First-principles data

Calculations on Bi4S3Sb2 (#164) (+1.5% biaxial strain in the (0001) plane) with PET-OMat-S+D3(BJ) (machine-learned potential) yield an energy relative to the unstrained cell of 2.482 meV/atom and a mean in-plane stress, positive in tension of 1.020 GPa.
Calculations on Mn3PtAs (P-4m2) with rev-vdW-DF2 (remark: doubtful: it includes the strain energy of another functional's geometry) yield a formation energy of 0.27 eV/atom.
With PET-OMat-S (machine-learned potential), we obtain for Fe5PdPt2 (#139) a transverse speed of sound in a polycrystal of 2.369 km/s and an elastic Debye temperature of 331.4 K.
With PBEsol, we obtain for GaN3Sc2 (#164) (-1% biaxial strain in the (0001) plane) an energy relative to the unstrained cell of 3.662 meV/atom and a mean in-plane stress, positive in tension of -5.286 GPa.
Calculations on SnSrTe2 (#8) with PBEsol yield a formation energy of -0.99 eV/atom.
With BEEF-vdW, we obtain for Cd3In2O6 (#160) a volume of 15.9 Å³/atom.
With SevenNet-l3i5 (machine-learned potential), we obtain for Al2V (#191) a volume of 14.7 Å³/atom.
With HSE06, we obtain for Ge2O3S (#4) a mean electron effective mass of 0.45 m_e.